a single Ag adatom at an A step (with a square microfacet) of Ir(111) by r2SCAN+rVV10 -> distance to the nearest Ir atom (at the step's foot) 2.76 Å, Bader charge (at the step's foot) 0.22 e, magnitude of its Hirshfeld spin moment (at the step's foot) 0.00 μB